Computed values

- tetragonal NiLaSiN [P4/nmm]: HSEsol density of states within about 0.4 eV of the Fermi level 0.334 states/eV per atom
- NbSn2S6 [R-3], neutral Li interstitial, 36-atom cell: r2SCAN meta-GGA density of states within about 0.4 eV of the Fermi level 0.236 states/eV per atom
- orthorhombic intermetallic LaNi₃Cu [Imma], neutral Ni vacancy (8-fold site), supercell size: 30 atoms: GGA-PBEsol density of states within about 0.4 eV of the Fermi level 0.843 states/eV per atom
- MgZn2-type Mg₂Ba: SCAN density of states within about 0.4 eV of the Fermi level 0.784 states/eV per atom
- tetragonal intermetallic MoMn₂Ga [P4/mmm], W dopant on a Mo site, 25% W doping: BEEF-vdW density of states within about 0.4 eV of the Fermi level 0.957 states/eV per atom, spin polarisation near the Fermi level -34.55 %, largest spin moment on one atom 0.424 μB
- tetragonal barium nickel oxide Ba₃Ni₂O₆ [I4/mmm], Pt dopant on a Ni site, 1 in every 8 substituted: GGA-PBEsol density of states within about 0.4 eV of the Fermi level 0.611 states/eV per atom, spin polarisation near the Fermi level 1.40 %, net spin moment of the cell 6.729 μB, largest spin moment on one atom 0.736 μB
- tetragonal platinum zinc arsenide Pt₅ZnAs [P4/mmm], neutral B in an interstitial position, supercell size: 28 atoms: r2SCAN meta-GGA density of states within about 0.4 eV of the Fermi level 0.252 states/eV per atom
- cubic Cu (copper) [Fm-3m], vanadium substitutional, 1 in every 27 substituted: GGA-PBEsol density of states within about 0.4 eV of the Fermi level 0.424 states/eV per atom, spin polarisation near the Fermi level 19.29 %, net spin moment of the cell 2.336 μB, largest spin moment on one atom 1.711 μB
- tetragonal yttrium cobalt germanide YCoGe [P4/nmm], neutral Y vacancy, supercell size: 24 atoms: r2SCAN+rVV10 density of states within about 0.4 eV of the Fermi level 0.721 states/eV per atom
- Zr4GaC2 [Cmcm], neutral Ga vacancy, 42-atom cell: HSE06 hybrid DFT density of states within about 0.4 eV of the Fermi level 0.425 states/eV per atom
- tetragonal intermetallic Mg₁₂RhIn₃ [P4/mmm], Ga dopant on an In site (site 2 of 2), 1 in every 6 substituted: LAK density of states within about 0.4 eV of the Fermi level 0.403 states/eV per atom
- SnNbVS6 [P3m1]: r2SCAN+rVV10 density of states within about 0.4 eV of the Fermi level 0.411 states/eV per atom, spin polarisation near the Fermi level 52.52 %, largest spin moment on one atom 1.302 μB